First-principles data

Calculations on lanthanum and titanium co-doped monoclinic HfO2 (P21/c) on 12.5% and 6.25% of cation sites respectively, with 3.12% of O sites vacant for charge compensation (σ = 0, single SQS configuration, Hf26La4Ti2O62) with PBEsol (remark: not checked against measurements; the polar phase is strongly distorted) yield an energy relative to the polar Pca21 phase of -16.6 meV per formula unit.